Simulation summary

DFT-r2SCAN run on intermetallic Pt6Zn8Ga (R-3) finished: interband imaginary permittivity ε″ at 3 eV = 8.9, interband imaginary permittivity ε″ at 5 eV = 5.1
DFT-r2SCAN run on intermetallic SrNi2In9 (P6/mmm) finished: interband imaginary permittivity ε″ at 3 eV = 14, interband imaginary permittivity ε″ at 5 eV = 4.0